Computed values

Calculations on Cu2Pd5Ti [I4/mmm, #139] with DFT-r2SCAN yield a 3d orbital population per Ti atom (occupied states) of 2.6, a normalized first moment of the occupied Ti 3d projected density of states about EF of -2.77 eV, a 4d orbital population per Pd atom (occupied states) of 9.3, a normalized first moment of the occupied Pd 4d projected density of states about EF of -3.19 eV, a 3d orbital population per Cu atom (occupied states) of 9.8 and a normalized first moment of the occupied Cu 3d projected density of states about EF of -2.36 eV.